Calculated properties

When a freestanding (111)-oriented HfO2 thin film 4 cation layers thick, cut from the ferroelectric orthorhombic Pca2_1 phase (polar axis: c, cell area: 45 Å², adsorbed H2O: 4 per face, H⁺ moved from positive to negative face: 1) is calculated with PBEsol on r2SCAN+rVV10 geometries (remark: not checked against measurements; some molecules are loosely bound and turn easily; sensitive to the arrangement of H), the vacuum level offset ΔE_vac (positive polar face minus negative polar face) is 0.89 eV. We ran HSE06 on r2SCAN+rVV10 geometries on a freestanding (001)-oriented ZrO2 thin film 6 cation layers thick, cut from the ferroelectric orthorhombic Pca2_1 phase (NH-for-O substitution on both sides, 2 per side per 27 Å² cell, polar c-axis, sides named by the as-cut polarization direction) (remark: not checked against measurements; the film left that phase as it relaxed, and what it became depends on the search; sensitive to the arrangement of H) and found that its vacuum level offset ΔE_vac (positive polar face minus negative polar face) is 0.00 eV. When a freestanding (001)-oriented Hf0.5Zr0.5O2 thin film 6 cation layers thick, cut from the ferroelectric orthorhombic Pca2_1 phase (polar axis along c, alternating Hf/Zr layers, uptake of 1 HF per 26 Å² on each face, face polarity labels taken from the as-cut slab) is calculated with HSE06 on r2SCAN+rVV10 geometries (remark: not checked against measurements; the film left that phase as it relaxed, and what it became depends on the search; sensitive to the arrangement of H), the vacuum level offset ΔE_vac (positive polar face minus negative polar face) is 0.00 eV.